Computed values

Q: What does r2SCAN meta-GGA give for Ta substituting for Ti (site 3 of 3) in HfTi3Si3Ge (space group Pm) (1 in 12)?
A: The energy of substitution is 0.67 eV.

Q: What does DFT-LDA give for oxygen-site nitrogen in cubic ZrOS (site fraction 1/8)?
A: The energy of substitution is 4.83 eV.

Q: What does PBEsol+D3 give for Te substituting for Cl in K3BaSe2Cl (space group P4/mmm) (1 in 4) (remark: doubtful: it includes the strain energy of another functional's geometry)?
A: The energy of substitution is 3.28 eV.

Task: estimate the DFT (PBEsol) result for silver-site cadmium in La₂AgCuSi₂ (space group P-6m2, hexagonal) (site fraction 1/4).
Answer: energy of substitution 0.18 eV